Co3Pt2Cu3 (P4mm, No. 99) / r2SCAN / bulk modulus: 194 GPa
K3Mg3Mn2Zn7SbP8 (Cm, No. 8) / r2SCAN / bulk modulus: 50 GPa
Th3SeS2 (P-3m1, No. 164) / LDA / bulk modulus: 129 GPa
BaYCuTe3 (Cmcm, No. 63) / r2SCAN+rVV10 / bulk modulus: 42 GPa
BaMnIn3 (Pm-3m, No. 221) / r2SCAN / bulk modulus: 41 GPa
4H-BaMnO3 (P63/mmc) / r2SCAN+U / bulk modulus: 132 GPa
α-LiAlH4 / r2SCAN / bulk modulus: 15 GPa
Y4TiF16 (P2_1, No. 4) / r2SCAN+rVV10 / bulk modulus: 49 GPa
TiNiSi-type MnNiSi / r2SCAN / bulk modulus: 157 GPa
Lu4FeCo3C4 (P-4m2) / r2SCAN / bulk modulus: 139 GPa
U2IrZn3 (R-3m) / r2SCAN / bulk modulus: 112 GPa
TaMn (I4_1/amd, No. 141) / r2SCAN / bulk modulus: 147 GPa
Co3Pt (P-6m2, No. 187) / r2SCAN / bulk modulus: 227 GPa
CoPdBe (I4mm, No. 107) / r2SCAN / bulk modulus: 178 GPa
Mg4BeSi5F30 (R-3, No. 148) / r2SCAN / bulk modulus: 41 GPa
Sr4Ca2PbSnO2 (P4/mmm, No. 123) / r2SCAN / bulk modulus: 51 GPa
NbV4Ga3 (Im-3m, No. 229) / r2SCAN / bulk modulus: 132 GPa
NiAs-type FeSb / r2SCAN / bulk modulus: 72 GPa
Hf3ZrCrFeAl6 (R3m, No. 160) / r2SCAN / bulk modulus: 125 GPa
Fe5CoSn2 (Amm2, No. 38) / r2SCAN / bulk modulus: 123 GPa
NaPbNdIrO6 (P2_1, No. 4) / r2SCAN / bulk modulus: 100 GPa
TaMn4Al4Si6 (I4/mmm, No. 139) / r2SCAN / bulk modulus: 186 GPa
Mo4CH2 (Pbam, No. 55) / r2SCAN / bulk modulus: 284 GPa
MnCu7Al2Si2 (P2/c, No. 13) / r2SCAN / bulk modulus: 129 GPa